First-principles data

TiVW2 (space group Immm, orthorhombic)
functional: r2SCAN
mean atomic volume: 15.4 Å³/atom

NaPaCl6 (space group R-3, rhombohedral)
functional: r²SCAN+rVV10
mean atomic volume: 28.0 Å³/atom